{"compound": "tetragonal zinc indium gallium telluride (ZnInGaTe4)", "space_group": "I-4, No. 82", "method": "r²SCAN with spin-orbit coupling", "valley splitting at the valence band maximum (r2SCAN) [meV]": 0.000}
{"compound": "Cu2Ga2Te3S", "space_group": "C2", "method": "r²SCAN with spin-orbit coupling", "valley splitting at the valence band maximum (r2SCAN) [meV]": 0.000}
{"compound": "Ga2SiTe", "space_group": "I-42d", "method": "r²SCAN with spin-orbit coupling", "valley splitting at the valence band maximum (r2SCAN) [meV]": 0.000}